Crystal	Case	Theory	Remark	Result
the aqueous cleavage of the Si-Si bond of SiH(OH)-Si on an edge of a ten-atom cage cut from silicon and capped with H, as on a (100) face (a cluster model of silicon) by NH2O⁻	3 further explicit waters, etchant at 1 mol/L, associative path	PBE0-D3(BJ)/SMD//B3LYP-D4	this method missed its lab check; the change with temperature is unreliable	log₁₀(k_TST/s⁻¹) per bond (80 °C, [etchant] = 1 M) 6.3
aqueous-phase Si–H scission by HF2⁻ in the Si(SiH3)3-H cluster model of Si	6 additional explicit water molecules, 1 M etchant, associative mechanism	ωB97M-V/C-PCM//B3LYP-D4	this method missed its lab check; the change with temperature is unreliable	log₁₀(k_TST/s⁻¹) per bond (80 °C, [etchant] = 1 M) -5.6
aqueous cleavage of the Hf-N bond of Hf(NH2)3-NHHf(NH2)3 (a cluster model of a nitrogen-rich nitride of Hf) by HF2⁻	3 additional explicit water molecules, 1 M etchant, pathway in which the metal first binds the incoming group	PBE0-D3(BJ)/SMD//B3LYP-D4	this method missed its lab check; the change with temperature is unreliable; the metal has fewer neighbors than in many solids, so may react far more easily than its film; the metal may hold too few waters; ωB97M-V's barriers on metals are below measured ones; forms with a further bridge, which can be much lower, were left out	log₁₀(k_TST/s⁻¹) per bond (80 °C, [etchant] = 1 M) 6.6
Zr silicate Zr-O scission by HF2⁻ (ZrF3-OSi(OH)3 cluster, aqueous phase)	3 additional explicit water molecules, 1 M etchant, pathway in which the metal first binds the incoming group	PBE0-D3(BJ)/SMD//B3LYP-D4	this method missed its lab check; the change with temperature is unreliable; the metal has fewer neighbors than in many solids, so may react far more easily than its film; the metal may hold too few waters; ωB97M-V's barriers on metals are below measured ones; forms with a further bridge, which can be much lower, were left out	log₁₀(k_TST/s⁻¹) per bond (80 °C, [etchant] = 1 M) 6.1
the aqueous cleavage of the Si-Br bond of SiH2(SiH3)-Br (a cluster model of silicon after a halogen's etch) by HF	3 further explicit waters, etchant at 1 mol/L, associative path	r²SCAN-D4/SMD//B3LYP-D4	this method missed its lab check; rough, as its top isn't a saddle	log₁₀(k_TST/s⁻¹) per bond (25 °C, [etchant] = 1 M) 7.5
F⁻ attack on a SiF3-OSiH3 cluster representing SiO2 with Si–O bond rupture in aqueous medium	2 additional explicit water molecules, 1 M etchant, associative mechanism	r²SCAN-D4/SMD//B3LYP-D4	this method missed its lab check; the change with temperature is unreliable	log₁₀(k_TST/s⁻¹) per bond (80 °C, [etchant] = 1 M) 6.9
aqueous-phase scission of the indium–oxygen bond in InF2(H2O)-OIn(OH)2(H2O) (a molecular model for In2O3) by the OH⁻ ion	1 M etchant, +3 explicit H2O, hydrolytic cleavage	PBE0-D3(BJ)/SMD//B3LYP-D4	this method missed its lab check; the change with temperature is unreliable; the metal has fewer neighbors than in many solids, so may react far more easily than its film; the metal may hold too few waters; ωB97M-V's barriers on metals are below measured ones; forms with a further bridge, which can be much lower, were left out	log₁₀(k_TST/s⁻¹) per bond (80 °C, [etchant] = 1 M) 8.8
water-induced Ge–Ge bond scission in the Ge(GeH3)(OH)F-GeH3 cluster model of germanium in aqueous solution	in neat water with 3 additional explicit waters, associative route	LC-ωPBE-D3(BJ)/SMD//B3LYP-D4	this method missed its lab check; the change with temperature is unreliable; ωB97M-V's barriers for Ge and SiGe are far above those from measured etch rates	log₁₀(k_TST/s⁻¹) per bond (pure H₂O, 80 °C) -11.0; log₁₀(k_TST/s⁻¹) per bond (pure H₂O, 160 °C) -8.3
the aqueous cleavage of the Si-N bond of Si(NH2)3-NH2 (a cluster model of silicon nitride) by HF	1 further explicit water, etchant at 1 mol/L, associative path	r²SCAN-D4/SMD//B3LYP-D4	this method missed its lab check; the change with temperature is unreliable; ωB97M-V's Si-N barriers are far below those from measured etch rates	log₁₀(k_TST/s⁻¹) per bond (80 °C, [etchant] = 1 M) 10.3
the aqueous oxidation of the Ge-H bond of GeH(SiH3)2-H (a cluster model of SiGe) by H2O2 with NH3	3 further explicit waters, etchant at 1 mol/L, its parts already together, one-step oxidation	r²SCAN-D4/SMD//B3LYP-D4	this method missed its lab check; the change with temperature is unreliable; B3LYP-D4 and ωB97M-V disagree, so the saddle may be misplaced; ωB97M-V's barriers for Ge and SiGe are far above those from measured etch rates	log10 of the Eyring rate constant per bond (s⁻¹) at 80 °C and 1 M preassociated etchant -3.2
Si(CH3)2(OH)–OSiH3 + H2F3⁻(aq) (Si–O cleavage, low-k SiCOH cluster model)	3 additional explicit water molecules, 1 M etchant, associative mechanism	ωB97M-V/C-PCM//B3LYP-D4	this method missed its lab check; the change with temperature is unreliable	log₁₀(k_TST/s⁻¹) per bond (80 °C, [etchant] = 1 M) -0.4
the aqueous cleavage of the Zr-O bond of Zr(OH)3-OZr(OH)3 (a cluster model of ZrO2) by H2PO4⁻	3 further explicit waters, etchant at 1 mol/L, a path on which the metal first binds the new group	r²SCAN-D4/SMD//B3LYP-D4	this method missed its lab check; the change with temperature is unreliable; the metal has fewer neighbors than in many solids, so may react far more easily than its film; the metal may hold too few waters; ωB97M-V's barriers on metals are below measured ones; forms with a further bridge, which can be much lower, were left out	log₁₀(k_TST/s⁻¹) per bond (80 °C, [etchant] = 1 M) 6.7